Computed values

SCAN predicts that TiTe₃ [P4/mmm, no. 123] (remark: doubtful) has a mean magnitude of the group velocity on the Fermi surface of 8.298 10⁵ m/s.